We ran HSE06 on r2SCAN geometries on an O atom (bonded to 1 In and 2 Ga; 3.67 Å from the defect) at interstitial H (charge +1; as a hydroxyl; nearest metals In at 2.5 Å, In at 2.6 Å, In at 2.8 Å, Ga at 2.9 Å and In at 3.0 Å) in amorphous In-Ga-O with In:Ga = 2:1 (remark: such values missed their lab check; a learned potential made the glass; includes a lasting rearrangement of the glass) and found that its ¹⁷O C_Q is 5.91 MHz.
We ran LAK on r2SCAN geometries on an O atom (bonded to 1 In and 2 Ga; 3.74 Å from the defect) at interstitial H (charge +1; as a hydroxyl; nearest metals In at 2.5 Å, In at 2.6 Å, In at 2.8 Å, In at 2.9 Å and Ga at 3.1 Å) in a-In–Ga–Zn–O with cation ratio In:Ga:Zn = 2:3:1 (remark: such values missed their lab check; a learned potential made the glass) and found that its ¹⁷O C_Q is 4.16 MHz.
When an O atom (neighbours In at 2.07 Å (which has 5 O), In at 2.15 Å (6 O), In at 2.18 Å (6 O); 2.62 Å from the defect) at an O vacancy holding one H (charge -1; as H on metal; the missing O was bonded to 4 In; nearest metals In at 1.7 Å, In at 2.4 Å, In at 2.4 Å, In at 2.8 Å and Zn at 3.4 Å) in amorphous In-Zn-O with In:Zn = 5:1 is calculated with LAK on r2SCAN geometries (remark: such values missed their lab check; a learned potential made the glass; metals trap two of the electrons, and in HSE06 such forms are almost never as stable as charge +1), the ¹⁷O C_Q is 1.85 MHz and the EFG asymmetry parameter η is 0.81.
When an O atom (bonded to 1 In and 2 Ga; 2.73 Å from the defect) at an O vacancy holding one H (charge -1; as H on metal; the missing O was bonded to 3 Ga; nearest metals Ga at 1.8 Å, Ga at 1.8 Å, Ga at 2.0 Å, Ga at 3.3 Å and Ga at 3.6 Å) in amorphous In-Ga oxide (In:Ga = 1:5) is calculated with LAK on r2SCAN geometries (remark: such values missed their lab check; a learned potential made the glass; metals trap two of the electrons, and in HSE06 such forms are almost never as stable as charge +1), the ¹⁷O C_Q is 4.47 MHz.